Calculated properties

formula & space group & method & net magnetization [Bohr magnetons per atom] \\
\hline
BaAu2GeSe4 & I222 & r2SCAN+rVV10 & 0.00 \\